{"formula": "4H-SiC", "case": "migration of the As interstitial, path: the lowest for long-range travel within one plane, charge +1", "xc": "r2SCAN meta-GGA", "remark": "a change of spin could lower the barrier; a rival form or path lies close; not checked against measurements", "pressure derivative of the migration barrier, dE_m/dP [Å³]": -6.1}
{"formula": "O-deficient site (V_O) with added F close to the a-Al2O3/a-In3GaZn2O8 interface", "case": "2.6 Å into the amorphous In3GaZn2O8 from interface 1", "xc": "r2SCAN meta-GGA", "remark": "one site in one model; the defect moves or rebonds away from this site; a lower structure may be missing; not checked against measurements", "binding energy Eb referenced to an isolated F atom, positive for a bound state, for the Fermi level at the valence band maximum of amorphous In3GaZn2O8 [eV]": 4.23, "energy gain on capture of a free F atom (positive if bound), Fermi level at the centre of the a-In3GaZn2O8 gap [eV]": 4.82, "energy required to remove the F atom to a free atom, with the Fermi level at the CBM of amorphous In3GaZn2O8 [eV]": 5.41}
{"formula": "hydroxylated ZrO2(-111) in the monoclinic phase, with 4.5 bridging OH/nm²", "case": "reaction O-H* + butanal → O-(butanal·H)*, 1.33 nm² cell", "xc": "r2SCAN+rVV10", "product-state length of the newly formed H–O bond [angstrom]": 1.00, "product-state length of the newly formed C–O bond [angstrom]": 1.43}
{"formula": "aqueous reaction of water with the GaSb model cluster GaCl2(H2O)-SbH2 that breaks the Ga–Sb bond", "case": "3 further explicit waters, in pure water, hydrolysis", "xc": "ωB97M-V/SMD//B3LYP-D4", "remark": "this method missed its lab check; includes the metal's uptake of water; the metal may hold too few waters", "electronic energy ΔE of the prereaction complex referenced to the free reactants [kJ mol⁻¹]": -52.4, "electronic energy of the first transition state relative to the separated reactants (H transfer) [kJ/mol]": 54.6, "electronic energy of the intermediate relative to the separated reactants (with the bond whole and no new group other than water on the metal) [kJ/mol]": 17.4, "Eel(TS2, Ga–Sb cleavage) − Eel(separated reactants) [kJ mol⁻¹]": 29.1, "relative electronic energy of the product complex (separated reactants set to zero) [kJ mol⁻¹]": -22.1}